Calculated properties

compound  symmetry  case  theory  result  observed
rhombohedral Sb(0001)  -  14.7-Å-thick slab  PBE+D3(BJ)  E_vac − E_F 4.2 eV  Sb (rhombohedral, R-3m): work function 4.55 eV
In4Te3(10-11)  No. 166  3.7-Å-thick slab  DFT-PBEsol  surface energy σ 0.4 J/m^2  -